With DFT (r2SCAN), we obtain for a (111)-oriented surface of Th3Tl5 in Cmcm (Tl-terminated, with Tl and Th beneath) a mean tensile surface stress (τ11 + τ22)/2 of 1.3 N/m.